DFT results

[LDA] P₂S₄Zr₅ (R-3m, #166), C substitutional on P, 1-in-6 replacement: density of states within about 0.4 eV of the Fermi level = 0.373 states/eV per atom
[r2SCAN+rVV10] Y2Co2Ga (P4/mbm), neutral Co-on-Ga antisite, 30-atom cell: density of states within about 0.4 eV of the Fermi level = 0.786 states/eV per atom, spin polarisation near the Fermi level = -33.88 %, net spin moment of the cell = 13.64 μB, largest spin moment on one atom = 2.011 μB
[OFR2] Ca₃Mg₇Zn₂ (R-3m, #166), Au substitutional on Zn, 1-in-8 replacement: density of states within about 0.4 eV of the Fermi level = 0.582 states/eV per atom
[r2SCAN] Cd₂Co₂La₄Zn (Pm, #6): density of states within about 0.4 eV of the Fermi level = 0.834 states/eV per atom
[r2SCAN] Ni₄P₂Ta (P4₂/mnm, #136), neutral Ni vacancy, supercell of 28 atoms: density of states within about 0.4 eV of the Fermi level = 0.625 states/eV per atom
[rev-vdW-DF2] Mg12In3Ga (P4/mmm) (remark: doubtful): density of states within about 0.4 eV of the Fermi level = 0.388 states/eV per atom
[r2SCAN] Co₃Cu₃Ti₂ (Fmmm, #69): density of states within about 0.4 eV of the Fermi level = 0.475 states/eV per atom
[rVV10] Se₄TiZr (P2/m, #10), Gd substitutional on Zr, 1-in-4 replacement: density of states within about 0.4 eV of the Fermi level = 0.249 states/eV per atom, spin polarisation near the Fermi level = 2.63 %, net spin moment of the cell = 6.903 μB, largest spin moment on one atom = 6.890 μB